Simulation summary

When amorphous As18Sb11Sn8Se63 is calculated with r2SCAN+rVV10 (remark: a learned potential made the glass), the density is 4.80 g/cm^3.

We ran r2SCAN+rVV10 on non-crystalline 30.4Al2O3–29.6La2O3–40SiO2 (mol%) (remark: a learned potential made the glass) and found that its density is 4.416 g/cm^3, its elastic modulus (E) is 94.004 GPa, its average cation coordination is 5.312, its average bond distance is 2.125 angstrom and its E_form is -3.400 eV/atom.

When non-crystalline 51.8HfO2–31.1SiO2–13.5ZrO2–3.6La2O3 (mol%) is calculated with r2SCAN+rVV10 (remark: a learned potential made the glass), the density is 6.668 g/cm^3, the elastic modulus (E) is 124.359 GPa, the average cation coordination is 5.792, the average bond distance is 2.061 angstrom and the E_form is -3.483 eV/atom.

When amorphous Sn49In34Mg17 oxide is calculated with r2SCAN+rVV10 (remark: a learned potential made the glass), the density is 6.21 g/cm^3.

We ran a learned potential on non-crystalline 39.1La2O3–43.8SiO2–17.2Al2O3 (mol%) and found that its density is 4.700 g/cm^3, its atomic number density is 68.261 atoms/nm³ and its mean coordination of the cations is 5.646.

We ran r2SCAN+rVV10 on non-crystalline 63.4TiO2–24.2Nb2O5–12.4SiO2 (mol%) (remark: a learned potential made the glass) and found that its density is 3.93 g/cm^3.

We ran r2SCAN+rVV10 on non-crystalline Si0.51Al0.27B0.22O1.627N0.086 (remark: a learned potential made the glass) and found that its density is 2.324 g/cm^3, its elastic modulus (E) is 74.538 GPa, its average cation coordination is 3.865, its average bond distance is 1.626 angstrom and its E_form is -2.794 eV/atom.

We ran r2SCAN on amorphous Ta51Cu27N22 (remark: a learned potential made the glass) and found that its density is 13.5 g/cm^3.

We ran r2SCAN+rVV10 on non-crystalline 55SiO2–30CaO–15MgO (mol%) (remark: a learned potential made the glass) and found that its density is 2.765 g/cm^3, its elastic modulus (E) is 79.785 GPa, its average cation coordination is 4.775, its average bond distance is 1.984 angstrom and its E_form is -3.124 eV/atom.

When non-crystalline 62Al2O3–23.1P2O5–14.8SiO2 (mol%) is calculated with r2SCAN+rVV10 (remark: a learned potential made the glass), the density is 2.763 g/cm^3, the elastic modulus (E) is 101.252 GPa, the average cation coordination is 4.257, the average bond distance is 1.714 angstrom and the E_form is -2.949 eV/atom.

We ran r2SCAN+rVV10 on non-crystalline Sb22Te78 (remark: a learned potential made the glass) and found that its density is 5.90 g/cm^3.

When non-crystalline As18S82 is calculated with r2SCAN+rVV10 (remark: a learned potential made the glass), the density is 2.443 g/cm^3, the elastic modulus (E) is 10.728 GPa, the average coordination number is 2.173, the average bond distance is 2.168 angstrom and the E_form is 0.022 eV/atom.

We ran r2SCAN+rVV10 on non-crystalline Ge26Si5Se69 (remark: a learned potential made the glass) and found that its density is 4.00 g/cm^3.

We ran r2SCAN+rVV10 on non-crystalline As19Se81 (remark: a learned potential made the glass) and found that its density is 4.334 g/cm^3, its elastic modulus (E) is 13.312 GPa, its average coordination number is 2.196, its average bond distance is 2.393 angstrom and its E_form is 0.031 eV/atom.

We ran a learned potential on non-crystalline Sb21Si16Te56.7Se6.3 and found that its density is 5.007 g/cm^3, its atomic number density is 28.080 atoms/nm³ and its average coordination number is 2.722.

When amorphous Si51Al34La15 oxynitride with 39% N is calculated with r2SCAN+rVV10 (remark: a learned potential made the glass), the density is 3.628 g/cm^3, the elastic modulus (E) is 135.123 GPa, the average cation coordination is 4.611, the average bond distance is 1.957 angstrom and the E_form is -2.381 eV/atom.

We ran r2SCAN+rVV10 on non-crystalline 54TiO2–46HfO2 (mol%) (remark: a learned potential made the glass) and found that its density is 6.658 g/cm^3, its elastic modulus (E) is 138.894 GPa, its average cation coordination is 6.150, its average bond distance is 2.030 angstrom and its E_form is -3.495 eV/atom.

We ran r2SCAN+rVV10 on non-crystalline 37Ta2O5–38.4TiO2–24.7SiO2 (mol%) (remark: a learned potential made the glass) and found that its density is 5.620 g/cm^3, its elastic modulus (E) is 81.600 GPa, its average cation coordination is 5.121, its average bond distance is 1.882 angstrom and its E_form is -3.061 eV/atom.

When a-Fe61Y21Si18 is calculated with r2SCAN (remark: a learned potential made the glass), the density is 5.98 g/cm^3.

When non-crystalline 56.2Ta2O5–23.4HfO2–20.3ZrO2 (mol%) is calculated with r2SCAN+rVV10 (remark: a learned potential made the glass), the density is 7.594 g/cm^3, the elastic modulus (E) is 111.420 GPa, the average cation coordination is 5.891, the average bond distance is 2.006 angstrom and the E_form is -3.194 eV/atom.

When a-Fe71Hf14Co9Si6 is calculated with r2SCAN (remark: a learned potential made the glass), the density is 9.08 g/cm^3.

When non-crystalline Ge27Sb10Se34Te29 is calculated with r2SCAN+rVV10 (remark: a learned potential made the glass), the density is 5.00 g/cm^3.

When non-crystalline 82HfO2–18SiO2 (mol%) is calculated with r2SCAN+rVV10 (remark: a learned potential made the glass), the density is 8.185 g/cm^3, the elastic modulus (E) is 131.950 GPa, the average cation coordination is 5.859, the average bond distance is 2.041 angstrom and the E_form is -3.576 eV/atom.

We ran r2SCAN+rVV10 on amorphous Sb55P8Se25S12 (remark: a learned potential made the glass) and found that its density is 5.272 g/cm^3, its elastic modulus (E) is 27.354 GPa, its average coordination number is 2.777, its average bond distance is 2.684 angstrom and its E_form is -0.044 eV/atom.